Simulation summary

Calculations on the H_i-H_i associate in hafnon (HfSiO4) (charge -1, spin 1/2, about C2 symmetry, nucleus: O with 1 Si at 1.64 Å and 2 Hf at 2.12 to 2.31 Å, 1.98 Å from the atom with the most spin, mean of 2 alike) with PBEsol on HSE06 geometries (remark: this charge is never the stable one; the sign means little, as η is near 1) yield an eQV_zz/h at the ¹⁷O nucleus of -2.53 MHz.
With r2SCAN+rVV10, we obtain for one Au atom on free-standing monolayer 1H-MoS2 with a 21.8° tilt boundary of pentagons and heptagons, with Mo-Mo bonds (remark: not checked against measurements) an activation energy for penetration of the sheet from the site where it lands of 2.06 eV.
With RPBE on r2SCAN geometries, we obtain for an added Cu atom in a-Mo2C (relaxed from the largest voids, mean over sites) (remark: not checked against measurements; a learned potential made the glass) a solution energy relative to bulk Cu of 1.27 eV.
With r2SCAN+rVV10, we obtain for the reaction O-H* + (O)2Hf(NMe2)2* → (O)3Hf(NMe2)* + HNMe2 (later ligand exchange; following O-H* + Hf(NMe2)4 → O-Hf(NMe2)3* + HNMe2 and then O-H* + O-Hf(NMe2)3* → (O)2Hf(NMe2)2* + HNMe2; the grafted Hf is bonded to three O of the surface) on hydroxylated monoclinic HfO2(001) with 7.6×10¹⁴ cm⁻² bridging OH groups (1.06 nm² cell) (remark: may be largely strain) a ZPE correction to the reaction energy, with separated products as the final state of -0.05 eV.